Simulation summary

1. a-InGaZnO (In:Ga:Zn = 4:2:3), O atom (bonded to 4 In at 2.10 to 2.32 Å), defect-free, quenched sample 1: r2SCAN (remark: such values missed their lab check; a learned potential made the glass; the sign means little, as η is near 1) ¹⁷O quadrupolar coupling constant C_Q -1.95 MHz, quadrupolar asymmetry parameter ηQ 0.92
2. wet chemical oxidation of the Si-Si bond of Si(SiH3)2(OH)-SiH3 (Si cluster model) with aqueous H2O2, 1 further explicit water, etchant at 1 mol/L, multistep oxidation: r2SCAN-D4/SMD//B3LYP-D4 (remark: this method missed its lab check) free energy of the pre-reaction complex with respect to the isolated reactants at 25 °C 24.7 kJ mol⁻¹, G_rel of the 1st TS (Si–O formation with 2-fold H transfer, 25 °C, separated reactants as reference) 101.6 kJ mol⁻¹, G_rel of the intermediate (adduct, 25 °C, separated reactants as reference) 88.8 kJ mol⁻¹, relative Gibbs energy of TS2 at 25 °C (forming Si–O, breaking Si–Si and O–O, 2 H transfers, separated reactants = 0) 83.3 kJ mol⁻¹, ΔG(separated reactants → product complex) at 25 °C -490.6 kJ mol⁻¹